formula  symmetry  system  method  minimum C-Rh distance [Å]  minimum C-Si distance [Å]  distance from C to the nearest ideal Rh lattice site [Å]  carbon hopping distance [Å]
rhodium monosilicide (RhSi)  Pnma  migration of the C interstitial, highest-lying saddle-point configuration for carbon migration in the [100] direction, with 3 Rh and 2 Si beside the migrating atom  r2SCAN  1.89  1.94  1.48  1.45